{"formula": "reaction Ta(N(CH3)2)5(g) + 3 Al(CH3)3(g) + 2 H2(g) → Al3Ta(s) + 5 CH3NCH2(g) + 9 CH4(g)", "xc": "r2SCAN+rVV10//rev-vdW-DF2", "remark": "this method missed its lab check, putting depositions too far uphill", "ΔE_el for the reaction [eV]": -0.19, "Gibbs reaction energy at 200 °C, all gases at 1 bar each [eV]": -5.01, "Gibbs reaction energy at 300 °C, all gases at 1 bar each [eV]": -5.99, "Gibbs reaction energy at 400 °C, all gases at 1 bar each [eV]": -6.95}
{"formula": "reaction Ir(C2H4)2Cp(g) + 9 HCOOH(g) → Ir(s) + 18 CO(g) + 31/2 H2(g)", "xc": "r2SCAN+rVV10//rev-vdW-DF2", "remark": "this method missed its lab check, putting depositions too far uphill", "ΔE_el for the reaction [eV]": 23.05, "Gibbs reaction energy at 200 °C, all gases at 1 bar each [eV]": 3.68, "Gibbs reaction energy at 300 °C, all gases at 1 bar each [eV]": 0.46, "Gibbs reaction energy at 400 °C, all gases at 1 bar each [eV]": -2.78}
{"formula": "reaction 19 Mo(s) + MoH2Cp2(g) → 10 Mo2C(s) + 6 H2(g)", "xc": "r2SCAN+rVV10//rev-vdW-DF2", "remark": "this method missed its lab check, putting depositions too far uphill", "ΔE_el for the reaction [eV]": -6.01, "Gibbs reaction energy at 200 °C, all gases at 1 bar each [eV]": -10.07, "Gibbs reaction energy at 300 °C, all gases at 1 bar each [eV]": -10.64, "Gibbs reaction energy at 400 °C, all gases at 1 bar each [eV]": -11.23}
{"formula": "reaction 3 CuAl2(s) + Al(CH3)3(g) → Al4C3(s) + 3 CuAl(s) + 9/2 H2(g)", "xc": "r2SCAN+rVV10//rev-vdW-DF2", "remark": "this method missed its lab check, putting depositions too far uphill", "ΔE_el for the reaction [eV]": -0.29, "Gibbs reaction energy at 200 °C, all gases at 1 bar each [eV]": -2.34, "Gibbs reaction energy at 300 °C, all gases at 1 bar each [eV]": -2.60, "Gibbs reaction energy at 400 °C, all gases at 1 bar each [eV]": -2.87}
{"formula": "reaction Rh(EtCp)(chd)(g) + 26 H2O(g) → Rh(s) + 13 CO2(g) + 69/2 H2(g)", "case": "chd: 1,3-cyclohexadiene", "xc": "r2SCAN+rVV10//rev-vdW-DF2", "remark": "this method missed its lab check, putting depositions too far uphill", "ΔE_el for the reaction [eV]": 14.82, "Gibbs reaction energy at 200 °C, all gases at 1 bar each [eV]": -1.76, "Gibbs reaction energy at 300 °C, all gases at 1 bar each [eV]": -3.95, "Gibbs reaction energy at 400 °C, all gases at 1 bar each [eV]": -6.23}
{"formula": "reaction of Mo(PF3)6(g) with 2 SiHCl3(g) and 2 H2(g) to give MoSi2(s), 6 PF3(g) and 6 HCl(g)", "xc": "r2SCAN+rVV10//rev-vdW-DF2", "remark": "this method missed its lab check, putting depositions too far uphill", "ΔE_el for the reaction [eV]": 7.60, "Gibbs reaction energy at 200 °C, all gases at 1 bar each [eV]": 1.92, "Gibbs reaction energy at 300 °C, all gases at 1 bar each [eV]": 0.83, "Gibbs reaction energy at 400 °C, all gases at 1 bar each [eV]": -0.24}
{"formula": "reaction 1/2 [NiCl2]2(g) + 6 SiH3Cl(g) → NiSi2(s) + 4 SiCl2(g) + 9 H2(g)", "xc": "rev-vdW-DF2", "remark": "this method missed its lab check, putting depositions too far uphill", "ΔE_el for the reaction [eV]": 1.42, "Gibbs reaction energy at 200 °C, all gases at 1 bar each [eV]": -2.58, "Gibbs reaction energy at 300 °C, all gases at 1 bar each [eV]": -3.31, "Gibbs reaction energy at 400 °C, all gases at 1 bar each [eV]": -4.06}
{"formula": "reaction Co(Me-amd)2(g) + 2 SiH3CH3(g) → CoSi2(s) + 2 CH3NC(CH3)NCH2(g) + C2H4(g) + 5 H2(g)", "case": "Me-amd: N,N'-dimethylacetamidinate", "xc": "rev-vdW-DF2", "remark": "this method missed its lab check, putting depositions too far uphill", "ΔE_el for the reaction [eV]": 1.71, "Gibbs reaction energy at 200 °C, all gases at 1 bar each [eV]": -1.62, "Gibbs reaction energy at 300 °C, all gases at 1 bar each [eV]": -2.18, "Gibbs reaction energy at 400 °C, all gases at 1 bar each [eV]": -2.76}